Calculated properties

Formula & Space group & Case & Functional & Remark & Result \\
\hline
monoclinic Ga2O3 & - & C–Cl complex (C_O–Cl_O), charge 0, spin 1/2, on the O site with 3 Ga at a mean 1.91 Å and the O site with 4 Ga at a mean 2.01 Å, about Cs symmetry, nucleus: Ga with 4 O at 1.95 to 2.14 Å, 1 C at 1.97 Å and 1 Cl at 2.48 Å, 1.97 Å from the atom with the most spin, mean of 2 alike & DD-PBE0 on HSE06 geometries & this charge is never the stable one & nuclear quadrupole coupling constant (NQCC) of gallium-69 -53.1 MHz; site spin magnetisation (Voronoi-cell integration) 0.004 electrons \\
wurtzite GaN & P63mc & Li–H complex (Li_Ga–H_i), charge +1, spin 1, about Cs symmetry, nucleus: Ga with 4 N at 1.91 to 1.99 Å and 1 Li at 2.59 Å, 1.99 Å from the atom with the most spin, mean of 2 alike & HSE & - & nuclear quadrupole coupling constant (NQCC) of gallium-69 25.0 MHz; asymmetry of the EFG tensor 0.43; site spin magnetisation (Voronoi-cell integration) -0.002 electrons; net s-electron spin within the atom's projector augmented-wave sphere -0.005 electrons; l = 1 component of the spin population in the atom's PAW sphere -0.006 electrons; atomic d spin population ρd (PAW sphere) 0.010 electrons \\